Computed values

optB88-vdW//r2SCAN+rVV10 gives HfCl4 adsorbed on a full inhibitor layer of 1,2,4-triazole (bound by triazole → C2H3N3*; 2.7 per nm²) on clean W(110) surface (1.48 nm² surface unit cell) (remark: not checked against measurements) a molecular adsorption energy (negative if bound) of -1.71 eV.
HSE06 on r2SCAN geometries predicts that Si-doped ZnO (P63mc, 6.25% of Zn sites substituted, 2.6×10²¹ cm⁻³) (periodic dopants in the neutral charge state, lattice vectors of the r2SCAN-relaxed undoped host, spin-orbit effects omitted) (remark: not checked against measurements) has a number of free electrons per dopant of 2 and a calculated band gap of the undoped host of 2.514 eV.
DFT-PBEsol predicts that the band of the free N-H stretch of weakly hydrogen-bonded NH2 bonded to Hf and Si (one mode per cell) at the reacting site before the step N-HfCl3* + NH3 → N-HfCl2(NH2)* + HCl (earlier: HfCl4 binds at N-H and loses Cl as HCl) on β-Si3N4(0001) with 6.0 NH2 and 6.0 NH per nm² (1.5 nm² cell) has a mean length of the stretching bonds of 1.029 Å.
binary-encounter-Bethe (BEB) theory on Hartree-Fock orbitals with an ωB97M-V threshold predicts that gaseous Ni(OH)2 (name: dihydroxonickel) (remark: not checked against measurements; Hartree-Fock's electronic state may differ from DFT's) has a total electron-impact ionization cross section at 100 eV of 6.43 Å², a total electron-impact ionization cross section at 200 eV of 5.82 Å², a total electron-impact ionization cross section at 500 eV of 3.90 Å² and a total electron-impact ionization cross section at 1000 eV of 2.52 Å².
LAK + defect scattering theory predicts that Nb on Si's site in MoSi2 [I4/mmm] (remark: not checked against measurements; only the initial slope, as a whole at.% may add far less; may not be converged with the cell's size) has a residual resistivity in the dilute limit (averaged over directions) of 36.9 μΩ cm per at.%.
r2SCAN-D4//ωB97X-D3(BJ) predicts that the gas-phase dissociative electron attachment e⁻ + ZrCp(NMe2)3 → Zr(NMe2)3⁻ + Cp (remark: not checked against measurements) has a thermochemical threshold energy at 0 K of 3.81 eV.
r2SCAN+rVV10 gives tetragonal (P42/nmc) HfO2 with Ba on 3.12% of the cation sites and compensating vacancies on 1.56% of the O sites (clamped to the polar phase's (111) plane at -1% biaxial strain, in its own lowest orientation, one quasi-random Hf31BaO63 cell) (remark: this method missed its lab check; the tetragonal cell is distorted, and is tetragonal only on average) a mean static permittivity (at fixed strain) of 29.3, a static permittivity normal to the film (at fixed strain, with its fourfold axis at about 55° to the film's normal) of 32.8, a lowest principal static permittivity (at fixed strain) of 24.5, a middle principal static permittivity (at fixed strain) of 29.5 and a highest principal static permittivity (at fixed strain) of 33.8.
HSE06 on r2SCAN+rVV10 geometries predicts that rocksalt AlN co-doped with 4.17% Hf on the cation sublattice and 4.17% C on the anion sublattice (stress-free, Al46Hf2C2N46 SQS supercell, one configuration) (remark: this method missed its lab check) has a calculated band gap (counting any defect levels) of 4.33 eV.
a mean-field microkinetic model on rev-vdW-DF2 (worse than guessing on published processes) predicts that three-reactant thermal ALD of molybdenum on the Mo(110) facet, with a MoO2I2 dose, then a NH3 dose, then a H2 dose (doses: 10 Pa for 2 s then 100 Pa for 10 s then 100 Pa for 10 s, with 5 s purges) (remark: this model missed its lab check; saturation is unsure, as dense layers rebuild the surface; no growth of Mo, with solid MoN favoured; that may be false, as this functional puts deposition too far uphill; not yet steady) has a net Mo growth per cycle (200 °C) of 0.0090 atoms/nm².
scalar-relativistic r2SCAN gives an isolated Ti⁰–Mn⁰ atom pair (lowest electronic state identified) a highest occupied orbital energy (0.5 Å apart) of -3.78 eV, a highest occupied orbital energy (0.6 Å apart) of -3.63 eV, a highest occupied orbital energy (0.7 Å apart) of -3.49 eV, a highest occupied orbital energy (0.8 Å apart) of -3.22 eV, a highest occupied orbital energy (0.9 Å apart) of -3.13 eV and a highest occupied orbital energy (1 Å apart) of -3.08 eV.
DFT-HSE06 gives substitutional In in Si (lowest formation energy configuration for each q) a transition level above the valence band top at a hydrostatic volume change of -1.5% (0/-1) of 0.123 eV, a transition level above the valence band top at a hydrostatic volume change of +1.5% (0/-1) of 0.129 eV, a transition level above the valence band top at -2% biaxial strain in the (001) plane in the most favourable orientation (0/-1) of 0.101 eV, a transition level above the valence band top at +2% biaxial strain in the (001) plane in the most favourable orientation (0/-1) of 0.037 eV, a transition level above the valence band top at -1% strain under uniaxial stress along [110] in the most favourable orientation (0/-1) of 0.101 eV and a transition level above the valence band top at +1% strain under uniaxial stress along [110] in the most favourable orientation (0/-1) of 0.113 eV.
r2SCAN+rVV10 gives the 180° domain boundary on (10-10) in wurtzite AlN (IDB* zigzag inversion domain boundary, +1% biaxial strain perpendicular to the c axis) a mean bond length of Al (inside a domain) of 1.899 Å, a mean bond length of Al (at the wall) of 1.894 Å and a mean bond length of Al (at the moving wall's transition state) of 1.909 Å.
r2SCAN on r2SCAN+rVV10 geometries predicts that a surface Ni atom (bonded to H, 6 Al and 3 Ni, and to As of the adsorbate; level with the adsorbate-free surface's top heavy atom; one of 2 alike) beside reacted AsH3 (split into AsH (on Al and Ni) and 2 × H (on Ni)) on clean (110) surface of NiAl (surface coverage 1.08 nm⁻²) (remark: other products may be lower) has a Bader charge of Ni (ground state) of -1.13 e and a Bader charge of Ni (with the core hole, counting its charge) of -0.49 e.
r2SCAN with semicore states gives an O atom (bonded to 2 In and 2 Zn at 1.91 to 2.26 Å) in a-In–Ga–Zn–O with cation ratio In:Ga:Zn = 2:1:2 (pristine, quenched model 3) (remark: such values missed their lab check; a learned potential made the glass) a quadrupole coupling C_Q of ¹⁷O of 2.35 MHz.
r2SCAN ΔSCF on HSE06 geometries predicts that an O atom (bonded to 4 Ga at 1.87 to 2.16 Å; 5.4 Å into the β-Ga2O3 from the interface) in a stack of β-Ga2O3(010) capped with amorphous SiO2 (remark: atoms' shifts narrowly missed their lab check; one small model of the interface) has a core-level O 1s binding-energy shift (relative to the mean line inside the β-Ga2O3) of 0.12 eV.
HSE06 on r2SCAN geometries predicts that an In atom (bonded to 5 O; to 6 O without the defect; 3.68 Å from the defect) at an O vacancy holding one H (charge -1; as H on metal; the missing O was bonded to 3 In and 1 Ga; nearest metals Ga at 2.3 Å, In at 2.3 Å, In at 2.4 Å, In at 2.5 Å and Zn at 3.1 Å) in amorphous In-Ga-Zn oxide (In:Ga:Zn = 1:2:1) (remark: such values missed their lab check, which had only other elements; a learned potential made the glass; it may ionize in a larger cell; metals trap two of the electrons, and in HSE06 such forms are almost never as stable as charge +1; includes a lasting rearrangement of the glass) has a quadrupole coupling C_Q of ¹¹⁵In of -191 MHz.